Compound  Symmetry  Functional  Result
C17H13FO2  P-1, triclinic  r²SCAN with spin–orbit coupling  spin splitting ΔEVB 0.00 meV; linear spin-splitting coefficient for holes 0.00 eV Å; spin splitting ΔCB 0.00 meV; k-linear conduction-band spin-splitting coefficient 0.00 eV Å
YCaPS  R3m, rhombohedral  r²SCAN with spin–orbit coupling  spin splitting ΔEVB 0.00 meV; spin splitting ΔCB 0.00 meV; k-linear conduction-band spin-splitting coefficient 0.06 eV Å
C14H22N8O12  P-1, triclinic  r²SCAN with spin–orbit coupling  spin splitting ΔEVB 0.00 meV; linear spin-splitting coefficient for holes 0.00 eV Å; spin splitting ΔCB 0.00 meV; k-linear conduction-band spin-splitting coefficient 0.00 eV Å
K2FrH3  P-3m1, trigonal  r²SCAN with spin–orbit coupling  spin splitting ΔEVB 0.00 meV; linear spin-splitting coefficient for holes 0.00 eV Å; spin splitting ΔCB 0.00 meV; k-linear conduction-band spin-splitting coefficient 0.00 eV Å
NaZn2(SeO3)2(OH)  Pnma  r²SCAN with spin–orbit coupling  spin splitting ΔEVB 0.00 meV; linear spin-splitting coefficient for holes 0.00 eV Å; spin splitting ΔCB 0.00 meV; k-linear conduction-band spin-splitting coefficient 0.00 eV Å
VCuK2Se4  Fddd, orthorhombic  r²SCAN with spin–orbit coupling  spin splitting ΔEVB 0.00 meV; linear spin-splitting coefficient for holes 0.00 eV Å; spin splitting ΔCB 0.00 meV; k-linear conduction-band spin-splitting coefficient 0.00 eV Å
TlInCl2  Amm2  r²SCAN with spin–orbit coupling  spin splitting ΔEVB 15 meV; spin splitting ΔCB 350 meV
VNICl3  P-1, triclinic  r²SCAN with spin–orbit coupling  spin splitting ΔEVB 0.00 meV; linear spin-splitting coefficient for holes 0.00 eV Å; spin splitting ΔCB 0.00 meV; k-linear conduction-band spin-splitting coefficient 0.00 eV Å
Hg2SeBrCl  C2/m, monoclinic  r²SCAN with spin–orbit coupling  spin splitting ΔEVB 0.00 meV; linear spin-splitting coefficient for holes 0.00 eV Å; spin splitting ΔCB 0.00 meV; k-linear conduction-band spin-splitting coefficient 0.00 eV Å
C11H10O5  P2_1, monoclinic  r²SCAN with spin–orbit coupling  spin splitting ΔEVB 0.00 meV; spin splitting ΔCB 0.00 meV
Sr4GeI4  C2/m  r²SCAN with spin–orbit coupling  spin splitting ΔEVB 0.00 meV; linear spin-splitting coefficient for holes 0.00 eV Å; spin splitting ΔCB 0.00 meV; k-linear conduction-band spin-splitting coefficient 0.00 eV Å
ZnLiRbCl4  P2_1/m, monoclinic  r²SCAN with spin–orbit coupling  spin splitting ΔEVB 0.00 meV; linear spin-splitting coefficient for holes 0.00 eV Å; spin splitting ΔCB 0.00 meV; k-linear conduction-band spin-splitting coefficient 0.00 eV Å
NaKAs2O6  C2/c, monoclinic  r²SCAN with spin–orbit coupling  spin splitting ΔEVB 0.00 meV; linear spin-splitting coefficient for holes 0.00 eV Å; spin splitting ΔCB 0.00 meV; k-linear conduction-band spin-splitting coefficient 0.00 eV Å
scheelite-type rubidium metaperiodate  -  r²SCAN with spin–orbit coupling  spin splitting ΔEVB 0.00 meV; linear spin-splitting coefficient for holes 0.00 eV Å; spin splitting ΔCB 0.00 meV; k-linear conduction-band spin-splitting coefficient 0.00 eV Å
AgCsTeF6  P1, triclinic  r²SCAN with spin–orbit coupling  spin splitting ΔEVB 12 meV; spin splitting ΔCB 22 meV; k-linear conduction-band spin-splitting coefficient 0.25 eV Å
C18H32O22Y2  P-1, triclinic  r²SCAN with spin–orbit coupling  spin splitting ΔEVB 0.00 meV; linear spin-splitting coefficient for holes 0.00 eV Å; spin splitting ΔCB 0.00 meV; k-linear conduction-band spin-splitting coefficient 0.00 eV Å
NpCsO4  P4/mmm, tetragonal  r²SCAN with spin–orbit coupling  spin splitting ΔEVB 0.00 meV; linear spin-splitting coefficient for holes 0.00 eV Å; spin splitting ΔCB 0.00 meV; k-linear conduction-band spin-splitting coefficient 0.00 eV Å
Ca7GeN6  Pbcn  r²SCAN with spin–orbit coupling  spin splitting ΔEVB 0.00 meV; linear spin-splitting coefficient for holes 0.00 eV Å; spin splitting ΔCB 0.00 meV; k-linear conduction-band spin-splitting coefficient 0.00 eV Å
ordered TlI0.5Br0.5  P4/mmm, tetragonal  r²SCAN with spin–orbit coupling  spin splitting ΔEVB 0.00 meV; linear spin-splitting coefficient for holes 0.00 eV Å; spin splitting ΔCB 0.00 meV; k-linear conduction-band spin-splitting coefficient 0.00 eV Å
C15H10BrFO  P-1, triclinic  r²SCAN with spin–orbit coupling  spin splitting ΔEVB 0.00 meV; linear spin-splitting coefficient for holes 0.00 eV Å; spin splitting ΔCB 0.00 meV; k-linear conduction-band spin-splitting coefficient 0.00 eV Å
Pb3CrO6  Cmc21  r²SCAN with spin–orbit coupling  spin splitting ΔEVB 3 meV; spin splitting ΔCB 63 meV
CdK2Si  Cmcm, orthorhombic  r²SCAN with spin–orbit coupling  spin splitting ΔEVB 0.00 meV; linear spin-splitting coefficient for holes 0.00 eV Å; spin splitting ΔCB 0.00 meV; k-linear conduction-band spin-splitting coefficient 0.00 eV Å
C14H18I2N2P2  P2_1, monoclinic  r²SCAN with spin–orbit coupling  spin splitting ΔEVB 0.00 meV; linear spin-splitting coefficient for holes 0.09 eV Å; spin splitting ΔCB 14 meV; k-linear conduction-band spin-splitting coefficient 0.07 eV Å
CoPS (cobalt phosphosulphide)  Pca2_1, orthorhombic  r²SCAN with spin–orbit coupling  spin splitting ΔEVB 6 meV; spin splitting ΔCB 11 meV
GaGeSe3  P-31m, trigonal  r²SCAN with spin–orbit coupling  spin splitting ΔEVB 0.00 meV; linear spin-splitting coefficient for holes 0.00 eV Å; spin splitting ΔCB 0.00 meV; k-linear conduction-band spin-splitting coefficient 0.00 eV Å
SnKCsS3  C2/m, monoclinic  r²SCAN with spin–orbit coupling  spin splitting ΔEVB 0.00 meV; linear spin-splitting coefficient for holes 0.00 eV Å; spin splitting ΔCB 0.00 meV; k-linear conduction-band spin-splitting coefficient 0.00 eV Å
SnS  P212121  r²SCAN with spin–orbit coupling  spin splitting ΔEVB 4 meV; spin splitting ΔCB 61 meV
AuAt  C2/m, monoclinic  r²SCAN with spin–orbit coupling  spin splitting ΔEVB 0.00 meV; linear spin-splitting coefficient for holes 0.00 eV Å; spin splitting ΔCB 0.00 meV; k-linear conduction-band spin-splitting coefficient 0.00 eV Å
FrSiH3  Pnma, orthorhombic  r²SCAN with spin–orbit coupling  spin splitting ΔEVB 0.00 meV; linear spin-splitting coefficient for holes 0.00 eV Å; spin splitting ΔCB 0.00 meV; k-linear conduction-band spin-splitting coefficient 0.00 eV Å
Rb3AsSe16  Fd-3  r²SCAN with spin–orbit coupling  spin splitting ΔEVB 0.00 meV; linear spin-splitting coefficient for holes 0.00 eV Å; spin splitting ΔCB 0.00 meV; k-linear conduction-band spin-splitting coefficient 0.00 eV Å
(NS2)(AsF6) (dithionitronium hexafluoroarsenate)  C2/m, monoclinic  r²SCAN with spin–orbit coupling  spin splitting ΔEVB 0.00 meV; linear spin-splitting coefficient for holes 0.00 eV Å; spin splitting ΔCB 0.00 meV; k-linear conduction-band spin-splitting coefficient 0.00 eV Å
AlLaLi2H8  P-1, triclinic  r²SCAN with spin–orbit coupling  spin splitting ΔEVB 0.00 meV; linear spin-splitting coefficient for holes 0.00 eV Å; spin splitting ΔCB 0.00 meV; k-linear conduction-band spin-splitting coefficient 0.00 eV Å